{"compound": "gaseous Ru(CH2CHCH2)(NH2NH)(cod)", "system": "cod: 1,5-cyclooctadiene", "method": "ωB97X-D3(BJ)", "dipole moment μ [D]": 2.43}
{"compound": "loss of one H atom from adsorbed CH3C(CH3)OH to the Pt(111) surface, leaving CH3C(CH3)O* and H*", "method": "r²SCAN+rVV10//rev-vdW-DF2", "remark": "the same calculation in rev-vdW-DF2 missed its lab check", "Ea from the adsorbed reactant [eV]": 0.74}